optB88-vdW//r²SCAN+rVV10 predicts that the reaction Hf(NMe2)4 → Hf(NMe2)3* + NMe2* (Hf(NMe2)4 = tetrakis(dimethylamido)hafnium) at a full inhibitor layer of benzenethiol (bound by PhSH → C6H5S* + ½ H2; 1.9 per nm²) on bare Ru(0001) (1.57 nm² cell) (remark: not checked against measurements; an unconfirmed saddle; the inhibitors move aside, over an unknown barrier) has a transition-state energy (relative to the separated reactants) of 0.95 eV, an activation barrier (from the adsorbed state) of 1.97 eV and a shift of the transition-state energy by the inhibitor (inhibited less uninhibited surface, each at its best site) of 3.51 eV. transition-state theory on rev-vdW-DF2//r²SCAN+rVV10 gives H2 adsorbed on a full inhibitor layer of iodoethane (bound by EtI → C2H5* + I*; 2.6 per nm²) on Mo (110), bare (in-plane cell area 1.54 nm²) (remark: r2SCAN+rVV10 missed its lab check on layers' densities and losses) a log10 of the rate constant of molecular desorption in s⁻¹ (150 °C) of 12.0, a log10 of the rate constant of molecular desorption in s⁻¹ (250 °C) of 12.0, a log10 of the rate constant of molecular desorption in s⁻¹ (350 °C) of 11.9 and a log10 of the rate constant of molecular desorption in s⁻¹ (450 °C) of 11.9. rev-vdW-DF2//r²SCAN+rVV10 predicts that the reaction Ru(acac)2(CO)2 → Ru(acac)2(CO)* + CO (Ru(acac)2(CO)2 = bis(acetylacetonato)dicarbonylruthenium) at a full inhibitor layer of acetic acid (bound by AcOH + OH* → C2H3O2* + H2O; 0.7 per nm²) on amorphous SiO2 with a methylated surface, used as a model of SiOCH, having 2.8 Si-CH3 and 1.4 OH per square nanometer (in-plane cell area 1.45 nm²) (remark: not checked against measurements; crowded by its periodic images; one patch of a glass that a learned potential made; the slab may have a lower form) has an activation barrier (from the adsorbed state) of 2.29 eV. transition-state theory on HSE06-D3(BJ)//r²SCAN+rVV10 gives the reaction Hf(NEtMe)4 → HfC12H32N4(H)* (in which the surface's O-H bond parts, with what it took from the surface in brackets; Hf(NEtMe)4 = tetrakis(ethylmethylamido)hafnium) at a full inhibitor layer of trimethoxy(propyl)silane (bound by Si(nPr)(OMe)3 + H* → SiC5H13O2* + CH4O; 2.5 per nm²), less one molecule per cell, on amorphous HfO2 with 6.7 OH/nm² (1.19 nm² slab cell, gas phase at 10 Pa) (remark: not checked against measurements; one patch of a glass that a learned potential made; with estimated vibrations) a log10 of the reverse rate constant in s⁻¹ (250 °C) of 11.7.